Calculated properties

A Zn-for-N substitution in niobium nitride (NbN) (P$\bar{6}$m2) (rich limits set by the pure elements or spontaneous vacancies, ignoring other compounds) was studied in RPBE on r²SCAN geometries (remark: not checked against measurements), where its solution energy (Nb-rich, Zn from bulk Zn) equals 5.93 eV and its solution energy (N-rich, Zn from bulk Zn) equals 7.84 eV.
Within optB86b-vdW on r²SCAN geometries, Sc on Os's site in OsAl (Pm-3m) (rich limits set by the pure elements or spontaneous vacancies, ignoring other compounds) (remark: not checked against measurements) is found to have a solution energy (Os-rich, Sc from bulk Sc) of 0.02 eV and a solution energy (Al-rich, Sc from bulk Sc) of -0.72 eV.
Within RPBE on r²SCAN geometries, an extra La atom in amorphous Ni50Ta50 (relaxed from the largest voids, mean over sites) (remark: not checked against measurements; a learned potential made the glass) is found to have a solution energy (against bulk La) of 2.50 eV and a solution energy at the easiest hop's saddle (against bulk La) of 4.15 eV.
A Ge-for-Al substitution in Ru$_{2}$Al$_{3}$ (I4/mmm) (the lowest of the inequivalent sites) was studied in optB86b-vdW on r²SCAN geometries (remark: not checked against measurements), where its solution energy (against bulk Ge and bulk Al) equals 0.50 eV.
Within optB86b-vdW on r²SCAN geometries, an Ir-for-vanadium substitution in divanadium nitride (V$_{2}$N) (P$\bar{3}$1m) (rich limits set by the pure elements or spontaneous vacancies, ignoring other compounds) (remark: not checked against measurements) is found to have a solution energy (V-rich, Ir from bulk Ir) of 2.68 eV and a solution energy (N-rich, Ir from bulk Ir) of 1.04 eV.
Within RPBE on r²SCAN geometries, interstitial Sn in titanium monosilicide (TiSi) (Pnma) (remark: not checked against measurements; it pushes an atom of Si off its site) is found to have a solution energy (against bulk Sn) of 5.50 eV.
Within optB86b-vdW on r²SCAN geometries, an Au-for-Ta substitution in TiTaN$_{2}$ (I4$_{1}$/amd) (an ordered alloy) (remark: not checked against measurements) is found to have a solution energy (against bulk Au and bulk Ta) of 5.99 eV.
Within RPBE on rescaled r²SCAN geometries, interstitial Cl in hafnium nitride (HfN) (Fm$\bar{3}$m) (most stable site, Cl takes a site of N and pushes that atom out, Cl next to 4 N and 6 Hf, host N displaced off the lattice sites, Cl taken from Cl2 gas) (remark: not checked against measurements; the small cell strains the interstitial, raising its energy) is found to have a solution energy (without zero-point energy) of 7.42 eV and a solution energy (with zero-point energy from r2SCAN) of 7.48 eV.
Within RPBE on r²SCAN geometries, a Zn-for-Ta substitution in ditantalum nitride (Ta$_{2}$N) (P$\bar{3}$1m) (remark: not checked against measurements) is found to have a solution energy (against bulk Zn and bulk Ta) of 2.18 eV.
Within r2SCAN meta-GGA, one S atom captured by the Rh monovacancy in rhodium aluminide (RhAl) (Pm$\bar{3}$m) (S next to 8 Al and 5 Rh, including the vacancy's formation, S taken from S2 gas, removed Rh referred to the pure element) (remark: not checked against measurements) is found to have a solution energy (without zero-point energy) of 3.47 eV and a solution energy (with zero-point energy) of 3.48 eV.
Within r²SCAN+rVV10 on r²SCAN geometries, an extra Ni atom in amorphous GeSe (charge +1, Fermi level at mid-gap, mean over cells' lowest sites) (remark: not checked against measurements; a learned potential made the glass; charge or spin leaves the guest in some cells) is found to have a solution energy (against bulk Ni) of -0.24 eV and a solution energy (against a free Ni atom) of -5.08 eV.
Within r2SCAN meta-GGA, a Zr-for-Ti substitution in RuTi (Pm$\bar{3}$m) (remark: not checked against measurements) is found to have a solution energy (against bulk Zr and bulk Ti) of 0.64 eV.
Within rev-vdW-DF2 on r²SCAN+rVV10 geometries, one triplet O2 molecule in amorphous Zr2Al2O7 (at one cell's lowest site, centred 2.56 Å from the nearest atom of the undisturbed glass, closest contact O to Al 2.24 Å) (remark: not checked against measurements; a learned potential made the glass; the search can miss sites where the gas takes an electron or reacts) is found to have a solution energy (from the free gas, negative if bound) of 0.88 eV.
Within optB86b-vdW on r²SCAN geometries, interstitial Ir in tantalum (Ta) (Im$\bar{3}$m) (remark: not checked against measurements) is found to have a solution energy (against bulk Ir) of 2.88 eV.
Within PBEsol on r²SCAN geometries, Fe on N's site in WN (Pm-3m) (remark: not checked against measurements) is found to have a solution energy (against bulk Fe and N2) of 2.66 eV.
Interstitial P in tantalum disilicide (TaSi$_{2}$) (P6$_{2}$22) (most stable site, P next to 4 Si and 4 Ta, P taken from P2 gas) was studied in RPBE on rescaled r²SCAN geometries (remark: not checked against measurements), where its solution energy (without zero-point energy) equals 3.36 eV and its solution energy (with zero-point energy from r2SCAN) equals 3.41 eV.